DFT results

[GGA-PBEsol] Bi2Se2IBr [Pmn21] (remark: doubtful: the cell and its end members may not have kept one structure): formation energy referenced to the Pnma phases of BiSeI and BiSeBr = 3.249 meV/atom